CuAl<sub>2</sub> [I4/mcm], randomly distributed substitutional W on Al sites, mean over directions with stationary atoms, defect-to-lattice-site ratio 6.2:100, or 9% of the aluminum positions by PBEsol + Kubo-Greenwood => residual electrical resistivity 86.6 μΩ·cm, ρ<sub>res</sub>/c (c = defect concentration) 14 μΩ cm per % of sites
Al [Fm-3m], randomly distributed substitutional Ge on Al sites, 25.0 defects per 100 lattice sites, static lattice, directionally averaged by r²SCAN + Kubo-Greenwood on PBEsol geometries => residual electrical resistivity 12.3 μΩ·cm, ρ<sub>res</sub>/c (c = defect concentration) 0.49 μΩ cm per % of sites
Cu [Fm-3m], randomly placed Cl atoms on Cu sites, 5.8 per 100 lattice sites, atoms at rest, averaged over directions by PBEsol + Kubo-Greenwood => residual electrical resistivity 51.2 μΩ·cm, ρ<sub>res</sub>/c (c = defect concentration) 8.9 μΩ cm per % of sites
Rh [Fm-3m], randomly placed Hf atoms on Rh sites, 2.9 per 100 lattice sites, atoms at rest, averaged over directions by PBEsol + Kubo-Greenwood => residual electrical resistivity 8.5 μΩ·cm, ρ<sub>res</sub>/c (c = defect concentration) 2.9 μΩ cm per % of sites